Formula  Space group  Functional  Absorption cross section per unit volume of a small sphere in water from 400 to 700 nm [μm²/μm³]  Absorption cross section per unit volume of a small sphere in water from 700 to 1350 nm [μm²/μm³]
Fe2TiSc  P4/mmm, tetragonal  r2SCAN  15  6.8
C14 Laves phase Na2Cs  -  r2SCAN  103  12